Simulation summary

compound	space group	system	functional	remark	γ$_{surf}$ [J m⁻²]	experimental value
Cs2InAlBr4Cl2	I4/mmm	(100) surface, 15.8 Å film	WC	doubtful: it includes the strain energy of another functional's geometry	0.16	-
sphalerite zinc telluride(110) surface	-	10.9 Å slab	DFT (PBEsol)	doubtful: it includes the strain energy of another functional's geometry	0.34	surface energy = 0.56 J/m² ((110) face, fracture energy, fracture experiments)
VNbO$_{5}$(100) surface	No. 31	9.3 Å slab	SevenNet-l3i5 (machine-learned potential)	-	0.55	-
Ti$_{2}$CSi(100) surface	No. 31	7.5 Å slab	DFT (PBE)	-	1.96	-
Ti$_{2}$HfN$_{3}$(110) surface	No. 139	4.3 Å slab	WC	doubtful: it includes the strain energy of another functional's geometry	1.68	-
InTe (indium(II) telluride)	No. 140	(101) surface, 8.1 Å slab	DFT (PBEsol)	-	0.43	-
rock salt silver monochloride(001) surface	No. 225	10.9 Å slab	PW91	-	0.18	-
GeSiCSn(11$\bar{2}$0) surface	No. 156	3.7 Å slab	r2SCAN meta-GGA	doubtful: it includes the strain energy of another functional's geometry	0.87	-
FePd	R-3m	(11-20) surface, 5.3 Å film	EAM (force field)	-	1.82	-
MgCa(11$\bar{2}$0) surface	No. 166	14.8 Å slab	PET-OMat-S (machine-learned potential)	-	0.42	-
Al$_{5}$P$_{2}$As$_{3}$(11$\bar{2}$0) surface	No. 160	6.0 Å slab	CHGNet 0.3.0 (machine-learned potential)	-	0.49	-
TiPdSi2	P21/m	(010) surface, 7.1 Å film	PET-OMAD-S (machine-learned potential)	-	1.42	-
Y2ScAlN4	R-3m	(11-20) surface, 4.9 Å film	SevenNet-0 (machine-learned potential)	-	2.11	-
Zn$_{5}$SeTe$_{4}$(11$\bar{2}$0) surface	No. 160	4.2 Å slab	PET-MAD-S 1.6 (machine-learned potential)	-	0.29	-
HfZr3	P63/mmc	(0001) surface, 7.6 Å film	MACE-MPA-0 (machine-learned potential)	-	1.51	-
D022 titanium trialuminide(100) surface	-	3.8 Å slab	r2SCAN meta-GGA	doubtful: it includes the strain energy of another functional's geometry	1.92	-